First-principles data

| Compound | Symmetry | Case | Functional | Result |
|---|---|---|---|---|
| Nb₅Ru₆In | P2/m, no. 10 | - | r2SCAN meta-GGA | enthalpy of formation -0.3 eV/atom |
| SrBi4Cu3O12 | Im-3 | - | r2SCAN meta-GGA | atomic volume 13 Å³ per atom |
| ScZr2Au | P4mm | - | r2SCAN meta-GGA | reflectance at 450 nm 51 %; reflectance at 550 nm 58 %; reflectance at 633 nm 65 %; reflectance at 650 nm 65 % |
| C7H14ClN10O6Pr | P-1 | - | r²SCAN+rVV10 | average Bader charge of Pr 2.35 e; average Bader charge of C 1.13 e; average Bader charge of O -1.27 e; average Bader charge of N -0.63 e; average Bader charge of H 0.32 e; average Bader charge of Cl -0.76 e |
| HfZr₂Au₄Sn₄ | I4̄2m, no. 121 | - | r2SCAN meta-GGA | average electron effective mass 0.62 m_e |
| YbRh | Pm-3m | - | r2SCAN meta-GGA | average Bader charge of Yb 1.36 e; average Bader charge of Rh -1.36 e |
| HgH2F5 | P1 | - | r²SCAN+rVV10 | hole effective mass at 3° from [011̄] 24 m_e |
| La2PtCu3Ga4 | P-4m2 | - | r2SCAN meta-GGA | CIELAB lightness L* 80; color coordinate a* 1; CIE b* 7; CIELAB chroma 8 |
| sodium tetrathiostannate | P4̄2₁c, no. 114 | 119Sn Mössbauer effect | r2SCAN meta-GGA | chemical isomer shift of tin relative to SnO₂ or CaSnO₃ 1.25 mm/s; tin quadrupole splitting Δ -0.25 mm/s; Sn-site V_zz 2.97 ×10²¹ V/m²; EFG asymmetry parameter η at the Sn site 0.00 |
| YAg₂F₅ | Pnma, no. 62 | - | r2SCAN meta-GGA | atomic volume 14 Å³ per atom |
| HfTaCAs | P3̄m1, no. 164 | - | r2SCAN meta-GGA | arsenic 4p occupation number per atom 3.7; mean energy of the filled arsenic 4p states measured from the Fermi level -3.95 eV |
| Na₂LaTcN₄ | Pmn2₁, no. 31 | - | HSE06 hybrid DFT | calculated minimum direct band gap 3.09 eV; calculated E_g (with SOC) 3.03 eV |
| CsTlHgBr₆ | P312, no. 149 | - | r²SCAN+SOC | r2SCAN+SOC band gap 1.81 eV |
| Mg₂Zr₂Zn₁₅ | R3̄m, no. 166 | - | r2SCAN meta-GGA | Drude plasma frequency 3.66 eV; Fermi-surface rms average of v_F 6.21 ×10⁵ m/s; product of resistivity and mean free path 24.5 ×10⁻¹⁶ Ω m²; minimum unscreened plasma frequency 3.46 eV; maximum plasma frequency 4.04 eV; figure of merit ρλ along the optimal transport axis 21.4 ×10⁻¹⁶ Ω m² |
| Li₂AgBr₃ | Imm2, no. 44 | - | r²SCAN+rVV10 | a-axis hole mass m_h,a 0.84 m_e; m_h* along c 9.4 m_e |
| HfNb2Fe | Cmcm | - | r2SCAN meta-GGA | single-crystal elastic constant C11 249 GPa; single-crystal elastic constant C12 100 GPa; single-crystal elastic constant C13 107 GPa; single-crystal elastic constant C22 219 GPa; single-crystal elastic constant C23 135 GPa; single-crystal elastic constant C33 226 GPa |